A Ga atom (bonded to 4 O; 3.87 Å from the defect) at interstitial H (charge +1; as a hydroxyl; nearest metals Zn at 2.3 Å, Zn at 2.4 Å, Zn at 2.5 Å, In at 2.5 Å and In at 2.7 Å) in amorphous InGaZnO4 was studied in HSE06 on r2SCAN geometries (remark: such values missed their lab check; a learned potential made the glass), where its ⁷¹Ga NMR quadrupolar coupling parameter C_Q equals 20.7 MHz. Within HSE06 on r2SCAN geometries, a Ga atom (with a share of the trapped electrons; neighbours O at 1.83, 1.88 and 1.89 Å; nearest metal In at 2.57 Å; 2.67 Å from the defect) at an O vacancy holding one H (charge -1; as H on metal; the missing O was bonded to 2 Ga and 1 Zn; nearest metals Zn at 1.9 Å, Ga at 2.0 Å, Ga at 2.7 Å, Ga at 3.2 Å and In at 3.4 Å) in amorphous multicomponent oxide with In, Ga and Zn cations in a mole ratio of 1:3:2 (remark: such values missed their lab check; a learned potential made the glass; metals trap two of the electrons, and in HSE06 such forms are almost never as stable as charge +1) is found to have a ⁷¹Ga NMR quadrupolar coupling parameter C_Q of -15.9 MHz and an electric field gradient asymmetry parameter of 0.52. Within LAK on r2SCAN geometries, a Ga atom (bonded to 5 O at 1.89 to 2.04 Å) (the higher in coupling of 2 such) in amorphous Ga2O3 (defect-free, quenched sample 3) (remark: such values missed their lab check; a learned potential made the glass) is found to have a ⁷¹Ga NMR quadrupolar coupling parameter C_Q of 22.6 MHz. A Ga atom (bonded to 4 O; 3.94 Å from the defect) at an O vacancy holding one H (charge -1; as H on metal; the missing O was bonded to 4 Zn; nearest metals Zn at 1.4 Å, Zn at 1.6 Å, Zn at 1.8 Å, Zn at 2.2 Å and Zn at 3.6 Å) in Ga-Zn-O in the amorphous phase (Ga:Zn at. ratio 1:5) was studied in LAK on r2SCAN geometries (remark: such values missed their lab check; a learned potential made the glass; metals trap two of the electrons, and in HSE06 such forms are almost never as stable as charge +1), where its ⁷¹Ga NMR quadrupolar coupling parameter C_Q equals 24.7 MHz. A Ga atom (bonded to 4 O; 3.11 Å from the defect) at an O vacancy (charge 0; the missing O was bonded to 2 In and 1 Ga; nearest metals In at 1.8 Å, In at 2.3 Å, Ga at 3.0 Å, Ga at 3.1 Å and Ga at 3.3 Å) in In-Ga-O in the amorphous phase (In:Ga at. ratio 1:1) was studied in DFT (r2SCAN) (remark: such values missed their lab check; a learned potential made the glass; the sign means little, as η is near 1), where its ⁷¹Ga NMR quadrupolar coupling parameter C_Q equals -12.4 MHz and its electric field gradient asymmetry parameter equals 0.95. Within LAK on r2SCAN geometries, a Ga atom (with a share of the trapped electrons; neighbours O at 1.88, 1.88 and 1.91 Å; nearest metal Ga at 2.53 Å; 1.62 Å from the defect) at an O vacancy (charge 0; the missing O was bonded to 1 In, 2 Ga and 1 Zn; nearest metals Ga at 1.6 Å, Ga at 1.7 Å, Zn at 1.8 Å, In at 2.8 Å and Ga at 3.2 Å) in amorphous multicomponent oxide with In, Ga and Zn cations in a mole ratio of 1:3:6 (remark: such values missed their lab check; a learned potential made the glass) is found to have a ⁷¹Ga NMR quadrupolar coupling parameter C_Q of -9.6 MHz and an electric field gradient asymmetry parameter of 0.60. A Ga atom (bonded to 4 O at 1.82 to 1.87 Å) in amorphous In-Ga-Zn oxide (In:Ga:Zn = 1:2:1) (defect-free, quenched sample 1) was studied in HSE06 on r2SCAN geometries (remark: such values missed their lab check; a learned potential made the glass; the sign means little, as η is near 1), where its ⁷¹Ga NMR quadrupolar coupling parameter C_Q equals -14.2 MHz. A Ga atom (bonded to 4 O; 2.63 Å from the defect) at interstitial H (charge -1; as H on metal; nearest metals Zn at 1.7 Å, Zn at 1.7 Å, Zn at 2.6 Å, Ga at 2.6 Å and Zn at 3.4 Å) in amorphous Ga-Zn oxide (Ga:Zn = 1:2) was studied in HSE06 on r2SCAN geometries (remark: such values missed their lab check; a learned potential made the glass; usually not the lowest form at this charge), where its ⁷¹Ga NMR quadrupolar coupling parameter C_Q equals -8.7 MHz. Within LAK on r2SCAN geometries, a Ga atom (bonded to 4 O at 1.79 to 1.91 Å) in In-Ga-O in the amorphous phase (In:Ga at. ratio 3:1) (melt-quench model no. 2, without defects) (remark: such values missed their lab check; a learned potential made the glass) is found to have a ⁷¹Ga NMR quadrupolar coupling parameter C_Q of 15.5 MHz. A Ga atom (bonded to 3 O; to 4 O without the defect; 2.52 Å from the defect) at an O vacancy (charge +2; the missing O was bonded to 2 Ga and 2 Zn; nearest metals Ga at 2.5 Å, Zn at 2.6 Å, Zn at 3.0 Å, Ga at 3.1 Å and Zn at 3.1 Å) in Ga-Zn-O in the amorphous phase (Ga:Zn at. ratio 1:1) was studied in LAK on r2SCAN geometries (remark: such values missed their lab check; a learned potential made the glass), where its ⁷¹Ga NMR quadrupolar coupling parameter C_Q equals 61.3 MHz.